We ran HSE06 on HfZrPt₂AlBi in I4̄ (remark: doubtful: it includes the strain energy of another functional's geometry) and found that its energy of mixing from Zr2Pt2AlBi and Hf2Pt2AlBi in the I-42d structure is -0.215 meV/atom.